Simulation summary

Calculations on YZn2Ga(10-10) surface (P63/mmc) (d_slab = 3.7 Å) with r²SCAN yield a mean distance to the nearest neighbour of 2.768 Å, a distance between the film's outermost nuclei of 3.059 Å and a shortest distance between two atoms of 2.767 Å. With HSE, we obtain for CoAl2Si2(010) surface (C2/m) (d_slab = 7.3 Å) a density of states within about 0.2 eV of the Fermi level of 0.204 states/eV per atom. Calculations on Ni4CuAl5 (P4/mmm) with MACE-MPA-0 (machine-learned potential) yield a lowest optical phonon at the zone centre (negative if imaginary) of 88.92 cm⁻¹. Calculations on the (110) surface of CrCo5Ga4 (P4/mmm) (8.0 Å film) with optPBE-vdW (remark: doubtful: it includes the strain energy of another functional's geometry) yield a surface energy of 1.58 J/m². Calculations on MgAl2GeN4(100) surface (I-42m) (d_slab = 6.8 Å) with GGA-PBEsol yield a surface energy of 3.59 J/m². Calculations on a neutral titanium-on-palladium antisite in Ti2PdCu2 (P4/nmm) (cell size N_atoms = 40) with GGA-PBEsol yield a density of states within about 0.4 eV of the Fermi level of 0.718 states/eV per atom. Calculations on Co2Pd3(10-11) surface (R-3m) (d_slab = 6.9 Å) with r²SCAN yield a work function of 4.82 eV. With PET-OMat-S+D3(BJ) (machine-learned potential), we obtain for HfVSnS6 (Cm) (remark: without LO-TO splitting) a highest zone-center phonon frequency of 339 cm⁻¹. Calculations on neutral interstitial copper in Na2LiIrCl6 (R3) (cell size N_atoms = 40) with r2SCAN+D3(BJ)-ATM yield a net spin moment of the cell of 1 μB and a largest spin moment on one atom of 0.223 μB. With rVV10, we obtain for a two-dimensional structure of NbMo2Se6 (Cm) (number of layers: 2) a work function of 5.57 eV. Calculations on V3Si2 (P4/mbm) with PET-MAD-S 1.6 (machine-learned potential) yield a lowest optical phonon at the zone centre (negative if imaginary) of 137.0 cm⁻¹. With GGA-PBEsol, we obtain for a film with its surfaces parallel to the (10-10) planes of ZrTiMn4 (~12 Å thick, outermost Mn replaced by Fe) (remark: doubtful) a net magnetic moment of 0.09 μB per atom. With r²SCAN, we obtain for a neutral O interstitial in CaZnAl (C2/m) (36-atom cell) a largest shift of a host atom of 0.152 Å. Calculations on CaIrAl5Ga (P4mm) with SCAN+rVV10 yield a density of states within about 0.4 eV of the Fermi level of 0.327 states/eV per atom. With GGA-PBEsol, we obtain for a vanadium atom occupying a tin lattice site in Au5Sn (R32) (1 out of 4) (remark: doubtful) a substitution energy of 0.68 eV. With MACE-MPA-0 (machine-learned potential), we obtain for Mg4La3 (I4/mmm) a bulk modulus of 30 GPa. Calculations on Li2RaSiS4(100) surface (I-42m) (d_slab = 6.6 Å) with N12 yield an electron affinity of 2.61 eV. Calculations on AgAu3Hg4Se4 (P-1) with GGA-PBEsol (remark: doubtful: the gap is so narrow that the bands may be inverted) yield a hole mass (harmonic mean over directions) of 0.170 m_e. Calculations on a neutral manganese monovacancy in Ca3MnNiO6 (R-3c) (cell size N_atoms = 44) with r2SCAN+rVV10 (remark: not the ground state) yield a calculated widest gap near the Fermi level of 0.774 eV and a calculated gap between filled and empty levels of 0.000 eV. With r²SCAN, we obtain for a cobalt atom occupying a copper lattice site in PdCu4Sb (F-43m) (1 out of 16) a lattice constant a of 6.919 Å, a mean distance from the doped site to its 6 nearest neighbours of 2.466 Å and a change in volume per atom of 0.222 %. Calculations on a neutral barium-on-strontium antisite in BaSrPdAl (R3m) (cell size N_atoms = 28) with r2SCAN+SOC yield a density of states within about 0.4 eV of the Fermi level of 0.874 states/eV per atom. With r²SCAN, we obtain for BaSr3O8 (Pmm2) a formation energy of -2.06 eV per atom. Calculations on a film with its surfaces parallel to the (10-11) planes of Fe4Ni (~8 Å slab cut parallel to the {733} planes of the cubic parent structure) with GGA-PBEsol yield a net magnetic moment of 2.14 μB per atom. Calculations on EuIr2Si2(100) surface (I4/mmm) (d_slab = 6.1 Å) with r²SCAN yield a net magnetic moment of 1.33 μB per atom.